Formula & Case & Theory & Remark & log10(reaction probability per collision from the gas) at 300 °C, site blocking by the layer ignored \\
\hline
the reaction Ir(CH2CHCH2)(CO)3* → Ir(CH2CHCH)(CO)3* + H* on Ir(111) precovered with 3.1 CH2CHCH2 per nm² & 1.61 nm² cell & harmonic transition-state theory on optB88-vdW//rev-vdW-DF2 & the same calculation in rev-vdW-DF2 missed its lab check on clean surfaces' barriers; the barrier may be far too high, as the path may not begin at the reactant's lowest pose; may be too fast, as any rise to the separated fragments isn't counted & 0.0 \\
formation of CH3N(CH2)NH2* and H* from (CH3)2NNH2* on the Rh(111) slab with Cp preadsorbed at a surface density of 1.9 nm⁻² & A = 1.57 nm² & harmonic transition-state theory on rev-vdW-DF2 & this method missed its lab check on clean surfaces' barriers; any barrier to entering the layer is left out; may be too fast, as any rise to the separated fragments isn't counted & -0.1 \\
the reaction CH3CH2OH* → CH3CHOH* + H* on Ru(0001) precovered with 1.3 dmbd per nm² & 1.59 nm² cell, dmbd: 2,3-dimethylbutadiene & harmonic transition-state theory on RPBE//rev-vdW-DF2 & any barrier to entering the layer is left out & -12.3 \\